Calculated properties

| crystal | symmetry | method | ΔH_f [eV/atom] |
|---|---|---|---|
| Y2SiMoO8 | #82 | r2SCAN+D3(BJ)-ATM | -3.21 |